Calculated properties

r²SCAN gives SrScSb in I4/mmm a crystallographic density Dx of 4.63 g/cm³, a formation energy with respect to competing phases of 24 meV per atom, a cohesive energy (E_coh) of 3.77 eV per atom and a D(EF) of 0.66 per eV per atom.

r²SCAN gives RbK2AuO in I212121 a magnetization M of 0.0 μB per atom.

band alignment in G0W0 (on r2SCAN's bands) gives the (0001) surface of (H3O)Hg(HF)F3 in P-3m1 an IP (G0W0) of 14.40 eV and an E_vac − E_CBM (G0W0, most stable face) of 9.57 eV.

r²SCAN predicts that RbMgAlP2 in P21/c has a crystallographic density Dx of 2.69 g/cm³ and a cohesive energy (E_coh) of 3.38 eV per atom.

DD-r2SCANH with spin-orbit coupling predicts that CaPbS2 in I41/amd has a calculated energy band gap of 1.6 eV.

r²SCAN gives CsSr3Nb8O16 in Pm a crystallographic density Dx of 5.90 g/cm³, a formation energy with respect to competing phases of 33 meV per atom, a cohesive energy (E_coh) of 6.46 eV per atom and a D(EF) of 0.11 per eV per atom.

r²SCAN gives Si3O3N2 in Cmc21 a V/N of 12 Å³ per atom.

HSE06 gives Ga7SiCN7 in R3m a calculated energy band gap of 2.2 eV.

HSE06 gives LiMgCd3InO6 in Fdd2 a calculated energy band gap of 2.1 eV.

PBEsol predicts that the (310) surface of NaWO3 in Pm-3m has a workfunction of 3.9 eV.

G₀W₀@r2SCAN (with r2SCAN's spin-orbit coupling added) gives CsVO2Cl2 in Pnma a calculated min. direct gap (G0W0, incl. SOC) of 5.95 eV and a calculated offset of the smallest direct gap above the band gap in G0W0 with SOC of 0.00 eV.

HSE06 predicts that Tl4Sr3O5 in P21/m has a calculated energy band gap of 2.7 eV.